Crystal  Functional  Remark  Segregation energy from the same defect in bulk NiSi (negative if bound) [eV]
diffusion of the interstitial N along the (111) twin boundary in MnP-type NiSi  r2SCAN  not checked against measurements  -1.10